Pb2HfSnO6 (P4/mmm), on the lattice of Pb2TiSnO6 by DFT (r2SCAN) -> calculated smallest direct gap 3.071 eV
trigonal GeSiO4 (P321), -2% equibiaxial strain in (0001) by rigid-ion Morse (force field) -> volume 17.6 Å³/atom
cubic Ni7Au (Fm-3m) by MACE-MPA-0 (machine-learned potential) -> bulk modulus 191 GPa
MoSnS4 (P2/m) by rVV10 -> density of states within about 0.2 eV of the Fermi level 0.383 states/eV per atom, shear modulus (Hill average) 25.69 GPa, Young's modulus (Hill average) 64.07 GPa, Poisson's ratio (Hill average) 0.247